Simulation summary

otherwise saturated H/Si(001)-(2×1) surface, reaction GeH3SiH3(g) → GeH3* + SiH3* (dissociative adsorption) at the two atoms of one dimer (bare Si and bare Si), periodic cell with a 2.36 nm² cross section by HSE06-D3(BJ)//r2SCAN+rVV10 with a ωB97M-V cluster correction (remark: not checked against measurements) -> reactant adsorption energy (negative if bound) -0.62 eV, reaction energy relative to the separated reactants -2.80 eV
diamond(001)-2x1, H-covered except at the site, reaction C2H2(g) → C2H2* (addition to dangling bonds; one C atom bonds to the bare site) at a bare C atom, neighbouring C site occupied by H, cell area 1.01 nm² by ωB97M-V//r2SCAN+rVV10 (remark: not checked against measurements) -> adsorption energy before reaction (negative if bound) -0.24 eV, reaction energy relative to the separated reactants -1.45 eV